Computed values

α-cristobalite SiO2(101) slab bearing 4.9 single silanols (≡Si-OH) per square nanometer of surface, band of the symmetric In-C stretch of CH3 bonded to In (one mode per cell) at the reacting site after the step O-SiMe3* + InMe3 → O-InMe2* + SiMe4 (earlier: SiMe3(NMe2) binds at O-H and loses NMe2 as HNMe2), A_cell = 1.6 nm²
functional: DFT-PBEsol
remark: such values missed their lab check in r2SCAN+rVV10; another conformer than in r2SCAN+rVV10; the product may have lower forms; less sure, as it couples to atoms that were held
harmonic wavenumber: 482 cm-1